Calculated properties

amorphous InGaZnO4 (cooled at 3 K/ps), Ga atom (bonded to 4 O; 2.90 Å from the defect) at interstitial H (charge -1; as a hydroxyl; nearest metals Ga at 2.4 Å, In at 2.6 Å, Ga at 2.7 Å, Ga at 2.9 Å and Zn at 3.1 Å) by LAK on r2SCAN geometries (remark: such values missed their lab check; a learned potential made the glass; metals trap two of the electrons, and in HSE06 such forms are almost never as stable as charge +1) -> ⁷¹Ga QCC (C_Q) -16.9 MHz